tetragonal MgNi2Pt9 (No. 123)
functional: DFT-r2SCAN
largest atomic moment: 1.03 μB
magnetisation: 0.00 T
size of the spin polarisation at Fermi level: 0.00 %
lead of parallel spins over the best other order: -14 meV per magnetic atom

tetragonal Fe29InO40 (No. 82)
functional: r²SCAN+U
largest atomic moment: 3.95 μB
magnetisation: 0.72 T
lead of parallel spins over the best other order: -174 meV per magnetic atom

orthorhombic GdV2O4 (No. 62)
functional: DFT-r2SCAN
largest atomic moment: 6.83 μB
magnetisation: 0.00 T
lead of parallel spins over the best other order: -55 meV per magnetic atom

tetragonal Tl2CoF4 (No. 139)
functional: DFT-r2SCAN
largest atomic moment: 2.57 μB
magnetisation: 0.00 T
lead of parallel spins over the best other order: -52 meV per magnetic atom